NiAl (space group Pm-3m, #221), V_Ni-V_Al divacancy / RPBE (remark: the same calculation in r2SCAN missed its lab check on diffusion in compounds; its lowest form is 2 × Ni vacancy plus Ni on Al's site) / effective formation energy (stoichiometric crystal at 300 °C): 1.64 eV
diamond (C), point defect Cu_C, charge +1, spin 1, about C3v symmetry, nucleus: C with 4 C at 1.53 to 1.55 Å, 3.86 Å from the atom with the most spin, mean of 3 alike / PBEsol on HSE06 geometries / isotropic ¹³C hyperfine coupling a: 8.23 MHz / axial ¹³C hyperfine coupling b (A∥ = a + 2b): 1.81 MHz / net spin on the atom (in its Voronoi cell): 0.025 electrons
gas-phase electron–MoOF3 collision process yielding the MoF3⁺ fragment ion, a neutral O atom and 2 free electrons / ωB97M-V//ωB97X-D3(BJ) (remark: not checked against measurements) / thermochemical threshold energy at 0 K: 15.34 eV
clean 2×1-reconstructed Si(001) surface, band of the Ge-Si stretch of SiH bonded to two Cl and Ge (mixed with the skeletal bend at SiH bonded to two Cl and Ge; one mode per cell) at the reacting site after the step SiH2Cl2(g) → SiHCl2* + H* (at the two atoms of one dimer (bare Ge and bare Ge)), 2.4 nm² surface cell / PBEsol (remark: not checked against measurements; the product may have lower forms; rough, from few k-points) / infrared intensity (per cell, summed over both in-plane directions): 1.6 km/mol